{"compound": "the MnP-type NiSi(010) / 4 atomic planes of bcc Ta(110) / bcc W(110) junction", "system": "listed from the bottom up, matched at 3:11:12 surface cells, strained by up to 0.9%, each crystal's close-packed rows turned from the last one's by 7° then 29°", "method": "DFT-r2SCAN", "remark": "an idealized interface; a lower structure may exist", "net Bader charge per area of the lower NiSi [e/nm²]": -5.1, "net Bader charge per area of the Ta [e/nm²]": 7.7, "net Bader charge per area of the upper W [e/nm²]": -2.6}
{"compound": "MnP-type NiSi(010) / about 5 Å of melt-quenched TaN / MnP-type NiSi(010) junction", "system": "the lowest in energy of 3 small samples, listed from the bottom up, close-packed rows parallel", "method": "DFT-r2SCAN", "remark": "a learned potential made the glass; the film has reacted with the leads", "net Bader charge per area of the lower NiSi [e/nm²]": -1.2, "net Bader charge per area of the TaN [e/nm²]": 2.1, "net Bader charge per area of the upper NiSi [e/nm²]": -1.0}